Computed values

PET-OMat-S (machine-learned potential) run on CdMgW2O8 (P2) finished: bulk modulus = 124 GPa
PET-OMat-S (machine-learned potential) run on Ag2 Bi1 Nb1 O6 (R-3, #148) finished: bulk modulus = 136 GPa